Calculated properties

According to r2SCAN+rVV10, Mg2In3Bi2 (C2/m) has an In 5s electron count per atom (filled states) of 1.5, a centroid of the occupied In 5s PDOS (EF = 0) of -4.88 eV, an In 5p electron count per atom (filled states) of 1.9, a Bi 6s electron count per atom (filled states) of 1.8, a centroid of the occupied Bi 6s PDOS (EF = 0) of -10.89 eV and a Bi 6p electron count per atom (filled states) of 3.6.
At the r2SCAN level, WCoIr2 (Amm2) shows a W 5d electron count per atom (filled states) of 4.9, a centroid of the occupied W 5d PDOS (EF = 0) of -3.79 eV, a Co 3d electron count per atom (filled states) of 7.7, a centroid of the occupied Co 3d PDOS (EF = 0) of -2.53 eV, an Ir 5d electron count per atom (filled states) of 7.9 and a centroid of the occupied Ir 5d PDOS (EF = 0) of -4.06 eV.
At the r2SCAN level, Ba₃Pd₈Au intermetallic (R3m) shows a Ba 5p electron count per atom (filled states) of 5.9, a centroid of the occupied Ba 5p PDOS (EF = 0) of -13.03 eV, a Pd 4d electron count per atom (filled states) of 9.5, a centroid of the occupied Pd 4d PDOS (EF = 0) of -2.22 eV, an Au 5d electron count per atom (filled states) of 9.8 and a centroid of the occupied Au 5d PDOS (EF = 0) of -3.59 eV.
According to r2SCAN+rVV10, Cs₄HClF₂ (P2/m) has a Cs 5p electron count per atom (filled states) of 5.9, a normalized first moment of the occupied Cs 5p projected density of states about the VBM of -8.09 eV, a H 1s electron count per atom (filled states) of 1.6, a normalized first moment of the occupied H 1s projected density of states about the VBM of -0.11 eV, a Cl 3p electron count per atom (filled states) of 5.8 and a normalized first moment of the occupied Cl 3p projected density of states about the VBM of -2.63 eV.